Computed values

At the DFT-PBE level, FeNiCl4 in Cmmm shows a volumetric mass density of 3.529 g/cm3, an avg. NN distance r_NN of 2.396 Å, an a-axis length of 8.136 Å, a cell parameter along the b axis of 8.367 Å, a unit-cell parameter c of 3.544 Å and an avg. NN distance at the Cl site (3 neighbors) of 2.435 Å. According to DFT-PBE, K3BiNb2O9 in No. 99 (+2.4% biaxial strain in the (001) plane) has an a-axis length of 4.200 Å, a unit-cell parameter c of 12.27 Å, a volumetric mass density of 5.033 g/cm3, an avg. NN distance r_NN of 2.209 Å, a minimum first-shell coordination distance d_min of Nb of 1.927 Å and a distance from niobium to the furthest atom in its first coordination sphere of 2.100 Å. At the DFT-PBE level, CaZn5 in No. 191 shows an a-axis length of 5.409 Å, a unit-cell parameter c of 4.229 Å, a volumetric mass density of 5.687 g/cm3 and an avg. NN distance r_NN of 2.711 Å. Experimentally, it has a = 5.4, c = 4.22 Å (Zn5Ca type). According to PBE+D3(BJ), α-tin monoxide in No. 129 (+1.6% biaxial strain in the (001) plane) has an a-axis length of 3.899 Å, a unit-cell parameter c of 4.694 Å, a volumetric mass density of 6.270 g/cm3, an avg. NN distance r_NN of 2.259 Å, a minimum first-shell coordination distance d_min of Sn of 2.259 Å and a distance from tin to the furthest atom in its first coordination sphere of 2.259 Å. Experimentally, unstrained SnO (litharge type (B10), P4/nmm) has a = 3.793 Å. Experimentally, unstrained SnO (tetragonal, P4/nmm) has a density of 6.446 g/cm³. According to DFT-PBE, SbGa3Al2N6 in No. 8 has an electron effective mass of 0.90 m_0. At the PBE0 level, MgGeZnO3 in No. 156 shows a calculated band gap E_g of 2.33 eV. At the DFT (LDA) level, ScTiN2 in No. 59 (+1% uniaxial strain along [010]) shows a DOS near E_F (about ±0.2 eV) of 0.306 states/eV per atom. At the DFT (LDA) level, MoSbBr in No. 187 (at 3 GPa) shows an average volume per atom of 20.4 Å³ per atom. At the SevenNet-0 (machine-learned potential) level, Li2IrOsO6 in No. 148 shows an arithmetic mean of the Voigt and Reuss shear moduli of 51.73 GPa, a VRH-averaged elastic modulus E of 137.3 GPa, a single-crystal elastic constant C11 of 201.3 GPa, a single-crystal elastic constant C12 of 87.18 GPa, a single-crystal elastic constant C13 of 108.7 GPa and a single-crystal elastic constant C33 of 182.2 GPa. At the DFT-PBEsol level, BaSr2Ru3O9 in No. 123 (+1% biaxial strain in the (100) plane) shows a mean in-plane stress σ_∥ (positive = tensile) of 3.945 GPa. According to PET-MAD-S 1.6 (machine-learned potential), BaHfGe2Cl in Cc (-1.2% uniaxial strain along [100]) has an average volume per atom of 25.5 Å³ per atom. At the PBE+D3(BJ) level, NbWZr2Se8 in No. 156 (at 6 GPa) shows an a-axis length of 3.421 Å, a unit-cell parameter c of 24.02 Å, a volumetric mass density of 7.442 g/cm3, an avg. NN distance r_NN of 2.597 Å and an avg. NN distance at the Zr site (6 neighbors) of 2.631 Å.